pristine Pt(111), reaction [C4H9S]* + HfCl4 → Cl* + [C4H9S]HfCl3 at a full inhibitor layer of butanethiol (bound by BuSH → C4H9S* + ½ H2; 5.4 per nm²), A = 1.67 nm², P = 10 Pa by transition-state theory on r2SCAN+rVV10 (remark: not checked against measurements; from a constrained structure, not a true saddle; the products lie above the transition state; with estimated vibrations) => activation energy of the reaction from the adsorbed state, from the local Arrhenius slope at 250 °C 1.51 eV, log10(A / s⁻¹) for the reaction from the adsorbed state at 250 °C 12.4, log10(k/s⁻¹) from the adsorbed state at 250 °C -2.1, log10 of the reactive sticking probability at 250 °C -16.0